1T-HfS₂ [No. 164], -1% strain applied along the [0001] axis by CHGNet 0.3.0+D3(BJ) (machine-learned potential) -> volume 22 Å³/atom